reaction cod* → cyclo[CCH2CH2CHCHCH2CH2CH]* + H* on Ru(0001), cod: 1,5-cyclooctadiene by optB88-vdW//rev-vdW-DF2 (remark: the same calculation in rev-vdW-DF2 missed its lab check) -> reaction barrier measured from the adsorbed reactant 0.20 eV, transition-state energy relative to the gas-phase reactant -1.84 eV
low-density a-InGaZnO4 model with ρ = 5.24 g·cm⁻³, O atom (bonded to 1 In and 3 Zn; 3.64 Å from the defect) at an O vacancy (charge +2; the missing O was bonded to 2 Ga and 1 Zn; nearest metals Zn at 1.7 Å, Ga at 2.6 Å, Ga at 2.8 Å, Ga at 3.6 Å and Ga at 3.7 Å) by r²SCAN (remark: not checked against measurements; a learned potential made the glass; includes a lasting rearrangement of the glass; without the cell's charged background, about 0.2 eV higher per unit of positive charge; with the core hole its sign may differ) -> initial-state O 1s core-level binding energy shift relative to the O average in the defect-free film 0.20 eV, defect-induced initial-state shift in the O 1s binding energy of the same atom -0.13 eV
monolayer H-WSTe (Te-W-S from bottom to top) on monolayer WSe2 with AbA CaC stacking, stacking sequence read from the bottom up, capital letters denote anions, lattice-matched by strain by rev-vdW-DF2 (remark: not checked against measurements; sensitive to the choice of valence shells) -> ΔE relative to AbA BcB stacking -8.09 meV per unit cell, interlayer distance between facing atomic planes 3.356 Å
amorphous SiO2 surface with an OH density of 4.1 nm⁻², Mo(CO)6 adsorbed on a full inhibitor layer of methanesulfonic acid (bound by MeSO3H + OH* → CH3SO3* + H2O; 3.4 per nm²), 1.45 nm² slab cell, gas phase at 10 Pa by transition-state theory on ωB97M-V//r²SCAN+rVV10 (remark: not checked against measurements; one patch of a glass that a learned potential made; the slab has a lower form; with estimated vibrations) -> log10 of the equilibrium fractional coverage of the molecular (non-dissociated) precursor state at 250 °C, ignoring its reactions -6.8
hydroxylated α-Al2O3(0001), with 15.3 bridging OH per nm², Mg atom (in C5H5Mg; bonded to 5 C, and to 3 O of the surface) of the adsorbed product of the step O-H* + MgCp2 → O-Mg(C5H5)* + CpH, coverage 0.73 per nm² by r²SCAN on r²SCAN+rVV10 geometries (remark: the product may have lower forms) -> ground-state partial charge on Mg from Bader analysis 1.67 e, Bader charge of Mg with the core hole (hole charge included) 2.27 e, adsorbate Bader electron gain in the core-hole state (overstates charge transfer) 0.21
clean Mo(110), reaction [CH3S]* + MoO2Cl2 → Cl* + [CH3S]MoO2Cl at a full inhibitor layer of methanethiol (bound by MeSH → CH3S* + ½ H2; 7.8 per nm²), 1.54 nm² surface unit cell by optB88-vdW//r²SCAN+rVV10 (remark: not checked against measurements) -> E(adsorbed products) − E(separated reactants) -0.64 eV, reaction energy including product desorption, relative to the separated reactants 0.42 eV
Cu_In in free-standing monolayer InSe by rev-vdW-DF2 -> stable charge state at midgap Fermi level 0.00 e
HfO2 with the monoclinic P21/c structure and dual cation substitution by Sc (12.5%) and Ta (12.5%), zero stress, one Hf24Sc4Ta4O64 special quasirandom structure (SQS) by LDA -> average clamped static dielectric constant 18.4, smallest eigenvalue of the static ε_r tensor at zero strain change 14.9, intermediate principal clamped static permittivity ε^S 19.1, largest principal static ε_r at constant strain 21.2
the reaction MoO2(NH3)Br2* → MoO2Br2* + NH3* on Mo/N-terminated β-Mo2N(001) by harmonic transition-state theory on RPBE//rev-vdW-DF2 -> 200 °C forward rate constant, log10(k/s⁻¹) 7.0, 300 °C forward rate constant, log10(k/s⁻¹) 8.2, 400 °C forward rate constant, log10(k/s⁻¹) 9.1
monoclinic hafnium oxide, Sr_Hf center, M_tot = 2 μ_B at q = +2, M_tot = 1 μ_B at q = +1, metastable state at q = +1 by HISS (remark: the host itself traps this carrier about as well; this method missed its lab check) -> double donor level (+1/+2) above E_v 0.93 eV, double donor level (+1/+2) below E_c 5.64 eV
zirconia (space group P42/nmc, No. 137), Mo_i center, under the most favourable growth conditions for the dopant, Δμ_Mo = 0 eV relative to the elemental phase by r²SCAN with HSE06 band edges (remark: a lower state may be missing; an unsure finite-size correction; not checked against measurements) -> formation energy at the VBM for charge state +6 -13.22 eV, formation energy at the VBM for charge state +4 -8.49 eV, formation energy at the VBM for charge state +3 -6.09 eV
Zr(NMe2)4 adsorbed on Si(100)-(2×1), with one Cl on each dimer atom, coverage 0.85 per nm², reacted: split into ZrC6H18N3Cl (with Cl from the surface, unbound) and C2H6N (on Si), 1 Zr-N bond opened by rev-vdW-DF2//r²SCAN+rVV10 (remark: not checked against measurements; other products may be lower) -> reactive adsorption energy relative to the gas-phase molecule (negative = exothermic) -0.68 eV
H interstitial in amorphous In-Zn-O (In:Zn = 5:1), independent structural model 3 with 174 atoms by r²SCAN + transition-state theory (remark: a learned potential made the glass; the activation energy is too high, to judge by measurements; corrected for the glass's own relaxation) -> E_a(D) of the defect (q = +1, 100–400 °C) 0.98 eV, log10 of the pre-exponential factor of the diffusion coefficient in cm²/s, q = +1, from 100 to 400 °C -2.0